DFT results

With r2SCAN, we obtain for an In atom (bonded to 6 O; 3.34 Å from the defect) at an O vacancy (charge 0; the missing O was bonded to 1 In and 2 Ga; nearest metals Ga at 1.4 Å, Ga at 1.5 Å, In at 2.3 Å, In at 3.3 Å and In at 3.7 Å) in non-crystalline InGaZnO$_4$ formed by cooling at 270 kelvin per picosecond (remark: such values missed their lab check, which had only other elements; a learned potential made the glass; includes a lasting rearrangement of the glass) a ¹¹⁵In nuclear quadrupole coupling constant (C_Q) of 212 MHz and an electric field gradient asymmetry parameter of 0.05.
Calculations on Ru on Al's site in alpha-Al2O3 (R-3c) (net spin 1 μB at charge -4 and 0 μB at charge -5) with HSE06 (remark: one charge is never the lowest (negative U); an unsure charge correction) yield a transition level ε(−4/−5) measured from the VBM of 7.53 eV and a transition level ε(−4/−5) measured down from the CBM of 0.58 eV.
Calculations on intact adsorbed EtOH on bare monoclinic HfO2(001) (coverage 0.95 per nm²) with r²SCAN on r²SCAN+rVV10 geometries (remark: the surface is metastable, as it has a lower form; at best metastable, as a reacted form is lower) yield a vacuum level with the adsorbate relative to that of the adsorbate-free surface of -0.90 eV.
With B2GP-PLYP-D3(BJ)//ωB97X-D3(BJ), we obtain for the gas-phase dissociative electron attachment e⁻ + styrene → C8H7 (SMILES [CH]=Cc1ccccc1) + H⁻ (remark: not checked against measurements) a thermochemical threshold at 0 K of 4.21 eV.
Calculations on the Σ7 (321) twin boundary in B20 CoSi with r2SCAN (remark: not checked against measurements) yield a bulk work of separation W$_{sep}$ for the same planes as the GB of 4.64 J m⁻².
With r²SCAN+rVV10//rev-vdW-DF2, we obtain for the reaction SiF2N(CH3)2* → SiFN(CH3)2* + F* on Si-terminated PtSi(011) (axes b < a < c) (remark: the same calculation in rev-vdW-DF2 missed its lab check) a barrier height from the adsorbed reactant to the transition state of 1.04 eV.
With PBE0-D3(BJ)/SMD//B3LYP-D4, we obtain for the HF-aided reaction of Si(NHSiH$_3$)$_3$-NH$_2$ (SiN cluster model) with liquid water to break the Si-N bond (3 further explicit waters, etchant at 1 mol/L, associative path) (remark: this method missed its lab check; the change with temperature is unreliable; ωB97M-V's Si-N barriers are far below those from measured etch rates) a log₁₀(k$_{TST}$/s⁻¹) per bond (80 °C, [etchant] = 1 M) of 1.2.
With ωB97M-V/SMD//B3LYP-D4, we obtain for OH⁻ attack on a GeCl(OH)$_2$-OGeH$_3$ cluster representing GeO$_2$ with Ge–O bond rupture in aqueous medium (3 further explicit waters, etchant at 1 mol/L, associative path) (remark: this method missed its lab check) a ΔG(separated reactants → product complex) at 25 °C of -41.4 kJ/mol.
Calculations on a defect pair of substitutional carbon on the silicon site and substitutional carbon on the silicon site in β-Si$_3$N$_4$ (P6$_3$/m) (charge -2) with r2SCAN (remark: such values missed their lab check) yield a N 1s E$_B$(defective) − E$_B$(pristine) in the initial-state picture for an atom 1.2 Å from the defect centre of 0.08 eV, a mean N 1s BE shift vs. defect-free bulk in the initial-state approximation (2 atoms 1.9 Å from the defect centre, lower-valued of 2 groups at this distance) of -0.27 eV, a mean N 1s BE shift vs. defect-free bulk in the initial-state approximation (2 atoms 1.9 Å from the defect centre, higher-valued of 2 groups at this distance) of -0.15 eV, a Si 2p E$_B$(defective) − E$_B$(pristine) in the initial-state picture for an atom 2.5 Å from the defect centre of -0.95 eV, a N 1s E$_B$(defective) − E$_B$(pristine) in the initial-state picture for an atom 2.8 Å from the defect centre of -0.71 eV and a Si 2p core-electron binding energy shift ΔCEBE referenced to defect-free bulk (initial-state model, mean of 2 atoms at a distance of 2.9 Å from the defect centre) of -0.71 eV.
With r²SCAN with HSE06 band edges, we obtain for substitutional carbon on the oxygen site in LiNbO3-type LiTaO$_3$ (remark: the host's gap is unsure) a transition level ε(+4/−2) measured from the VBM of 3.40 eV and a transition level ε(+4/−2) measured down from the CBM of 2.04 eV.
With rev-vdW-DF2, we obtain for CH$_3$C(CH$_2$)CH$_2$ adsorbed on the Al-terminated Al$_3$Ta(110) surface a Bader charge on the adsorbate (net) of -0.83 e, an adsorption-induced work function change at a coverage of one adsorbate per 1.4 nm² of -0.22 eV and a largest harmonic frequency of the adsorbed species of 3080 cm-1.
Calculations on an O vacancy near the interface of HfO2 on GaN(0001) (2.5 Å into the amorphous HfO2 from interface 1, the Ga face, (0001), of GaN against HfO2, at a site bonded to 3 Hf) with TASK (remark: one site in one model; one charge is only metastable; a lower structure may be missing; the same calculation in HSE06 missed its lab check) yield a +2/+1 CTL relative to the GaN VBM of 3.57 eV.
With r²SCAN+rVV10, we obtain for a C atom (bonded to 3 H and C; 2.7 Å above the adsorbate-free surface's top heavy atom) of intact adsorbed Ru(EtCp)2 on (2×2)-O_fcc/Ir(111) at θ_O = 0.25 (coverage 0.98 per nm²) (remark: partly dissociated, with a bond stretched by over 18%) a length of the C–H bond of 1.09 Å and an interatomic distance between bonded C atoms of 1.53 Å.
Calculations on wurtzite GaN with Hf on 18.8% of the cation sites and compensating vacancies on 6.25% of the cation sites (stress-free, one quasi-random Ga36Hf9N48 cell, single domain) with LDA (remark: the same calculation in r2SCAN+rVV10 missed its lab check; functionals disagree widely) yield a d33 piezoelectric coefficient of 11.4 pm/V and a d$_{33}$,f of a substrate-clamped film along the c axis of 6.97 pm/V.
Calculations on an isolated pair of neutral P and Y atoms (lowest electronic state found, spin-unrestricted) with scalar-relativistic r²SCAN yield a ⟨S²⟩ value at R = 0.5 Å of 2.01, a ⟨S²⟩ value at R = 0.6 Å of 2.01, a ⟨S²⟩ value at R = 0.7 Å of 2.01, a ⟨S²⟩ value at R = 0.8 Å of 2.01, a ⟨S²⟩ value at R = 0.9 Å of 2.01 and a ⟨S²⟩ value at R = 1 Å of 2.01.
Calculations on the gas-phase ion-pair dissociation e⁻ + SiHFBr → SiFBr⁺ + H⁻ + e⁻ with CCSD(T)//ωB97X-D3(BJ) (remark: not checked against measurements) yield a thermochemical threshold at 0 K of 11.03 eV.
With r2SCAN, we obtain for a Ga atom (bonded to 4 O; 3.98 Å from the defect) at an O vacancy (charge +2; the missing O was bonded to 1 In, 1 Ga and 1 Zn; nearest metals In at 2.3 Å, Zn at 2.5 Å, Ga at 2.7 Å, In at 3.4 Å and In at 3.5 Å) in a-InGaZnO (In:Ga:Zn = 1:1:4) (remark: such values missed their lab check; a learned potential made the glass) a ⁷¹Ga quadrupolar coupling constant C_Q of 9.6 MHz and an electric field gradient asymmetry parameter of 0.60.
With transition-state theory with Eckart tunneling on PW6B95-D3(BJ)//ωB97X-D3(BJ), we obtain for the gas-phase reaction Si(OCH3)3(CH2CH2CH3) + SiH(OSiH3)3 → SiH(OCH3)2(CH2CH2CH3) + Si(OCH3)(OSiH3)3 (second reactant: a molecular model of a hydride; surface modeled: silica) (remark: not checked against measurements) a log10 k$_{HPL}$ at 100 °C (k in cm³/molecule/s) of -28.0, a log10 k$_{HPL}$ at 200 °C (k in cm³/molecule/s) of -25.7, a log10 k$_{HPL}$ at 300 °C (k in cm³/molecule/s) of -24.2 and a log10 k$_{HPL}$ at 400 °C (k in cm³/molecule/s) of -23.1.
Calculations on an O atom (bonded to 2 In, 1 Ga and 1 Zn; 3.68 Å from the defect) at interstitial H (charge +1; as a hydroxyl; nearest metals In at 2.6 Å, In at 2.6 Å, In at 2.7 Å, Ga at 2.8 Å and Ga at 2.9 Å) in amorphous In-Ga-Zn oxide (In:Ga:Zn = 3:1:2) with HSE06 on r²SCAN geometries (remark: such values missed their lab check; a learned potential made the glass) yield an oxygen-17 quadrupolar coupling C_Q of 2.66 MHz.
With unimolecular rate theory on ωB97M-V//PBE0-D3(BJ), we obtain for gaseous Zn(iPr-amd)(C2H5) (10 Pa in 100 Pa of N2, iPr-amd: N,N'-diisopropylacetamidinate) (remark: this method missed its lab check on main-group rates; faster routes may be missing) a log10(total rate constant/s⁻¹) for single-step unimolecular thermal decomposition at 100 °C of -14.5, a log10(total rate constant/s⁻¹) for single-step unimolecular thermal decomposition at 200 °C of -8.8, a log10(total rate constant/s⁻¹) for single-step unimolecular thermal decomposition at 300 °C of -5.0, a log10(total rate constant/s⁻¹) for single-step unimolecular thermal decomposition at 400 °C of -2.0 and a T$_{dec}$ (total one-step unimolecular decomposition rate = 0.01 s⁻¹) of 400 °C.
Calculations on TiCl4 adsorbed on bare tetragonal W2N(001), of the β-Mo2N type (coverage 0.68 per nm², intact) with vdW-DF2 (remark: the same calculation in r2SCAN+rVV10 missed its lab check; the surface is metastable, as it has a lower form) yield an adsorption energy, negative when adsorption is favourable of -3.77 eV.
Calculations on CNH* → CN* + H* on the Mo/Si-terminated (110) surface of tetragonal MoSi$_2$ with rev-vdW-DF2 (remark: not checked against measurements) yield a reaction energy with each species adsorbed separately of 0.33 eV.
With HSE06, we obtain for the germanium interstitial in diamond cubic Si (net spin 0 μB at charge +2 and 1 μB at charge +1) (remark: one charge is never the lowest (negative U)) a transition level ε(+2/+1) measured from the VBM of 0.81 eV and a transition level ε(+2/+1) measured down from the CBM of 0.33 eV.
Calculations on the transition state of the gas-phase reaction Hf(CH3O)3Cp + SiF(OH)(OSiH3)2 → Hf(OSiF(OSiH3)2)(CH3O)2Cp + CH3OH (singlet path; second reactant: a molecular model of a silanol beside a fluoride; surface modeled: silica) with ωB97X-D3(BJ) yield a r_H–O (forming bond) of 1.28 Å and a MBO(H···O) for the bond being formed of 0.38.
Calculations on a nitrogen vacancy in wurtzite AlN (net spin 1 μB at charge +2 and 0 μB at charge +1) with DD-r²SCAN yield a mass-weighted displacement ΔQ between charge states +2 and +1 of 2.83 amu^½ Å and a maximum ionic displacement between the +2 and +1 charge states of 0.44 Å.
With HSE06, we obtain for a defect pair of substitutional boron on the gallium site and substitutional fluorine on the nitrogen site in hexagonal GaN (in its lowest form at each charge) (remark: a charge isn't stable at this strain; not checked against measurements) a strain-induced shift in formation energy under +2% in-plane biaxial strain on (001), charge state q = 0 of 817 meV.
With rev-vdW-DF2, we obtain for Ti in place of one Si atom in the top plane of the Si/Ti-terminated C54-TiSi2(131) surface (axes a < b < c) (remark: this method missed its lab check on pure metals) a substitution energy of Ti for Si relative to bulk Ti and bulk Si of 0.91 eV and an E$_{segr}$ from a like site at 4.6 Å depth to this site (negative if exothermic) of 0.11 eV.
With HISS, we obtain for interstitial chlorine in amorphous indium gallium zinc oxide (In:Ga:Zn = 1:2:1) (at a site where it rests at charge -1 as a chloride ion, with Cl bonded to Zn at 2.41 Å, Ga at 2.43 Å, Fermi level at the conduction band minimum, against ½Cl2) (remark: a learned potential made the glass; not checked against measurements; one site in one model; includes a lasting rearrangement of the glass) an energy of formation for charge state -1 of -1.29 eV.
With HSE06 on r²SCAN+rVV10 geometries, we obtain for monoclinic (P21/c) Hf0.5Zr0.5O2 with Ga on 3.12% of the cation sites, Sc on 3.12% of the cation sites and compensating vacancies on 1.56% of the O sites (stress-free, one quasi-random Hf15Zr15GaScO63 cell) (remark: not checked against measurements) a highest occupied state relative to that of the ferroelectric Pca2_1 phase (anion alignment) of 0.02 eV and a CBM relative to the polar Pca21 phase's CBM, anion-aligned of 0.23 eV.
Calculations on the gas-phase reaction TiCp(NMe2)3 + H2 → TiCpH(NMe2)2 + HNMe2 with transition-state theory on r²SCAN-D4//PBE0-D3(BJ) (remark: not checked against measurements) yield a base-10 logarithm of the per-molecule reaction rate in s⁻¹ at 200 °C and p(co-reactant) = 100 Pa of -9.5, a base-10 logarithm of the per-molecule reaction rate in s⁻¹ at 300 °C and p(co-reactant) = 100 Pa of -7.3 and a base-10 logarithm of the per-molecule reaction rate in s⁻¹ at 400 °C and p(co-reactant) = 100 Pa of -5.7.
With r²SCAN-D4//PBE0-D3(BJ), we obtain for the gas-phase reaction ZrI2 → ZrI + I (remark: not checked against measurements; a ground state's spin is unsure; spin-orbit coupling is treated only roughly) a bond strength as the dissociation enthalpy at T = 298 K of 364.3 kJ/mol.
With transition-state theory on ωB97M-V//r²SCAN+rVV10, we obtain for the reaction Ge-H* + SiH3Cl → Ge-Cl* + SiH4 on H-terminated Ge(100)-(2×1), one H per surface dimer atom (1.28 nm² cell, gas at 10 Pa) (remark: not checked against measurements) a lg(k$_{des}$/s⁻¹) for gaseous product desorption, T = 250 °C of 12.8.